Simulation summary

crystal  symmetry  case  functional  remark  result
Sb5Te4  P-3m1  -  r2SCAN+D4, for the best-conducting or the mean polarisation  above a zero of ε1 at 0.94 eV that is too damped to count  lowest plasmon resonance energy (max-conductivity or avg. polarization) 16.45 eV
ordered Na0.5Li0.5Ag3NiPdO6  #146  temperature: 300  derived from AMSET without the carriers' screening of phonons (r2SCAN's bands fitted to HSE06's, with spin-orbit coupling), and from the phonons' Boltzmann equation (r2SCAN+U)  -  peak n-type ZT at 600 K with the lattice thermal conductivity scaled from 300 K 0.4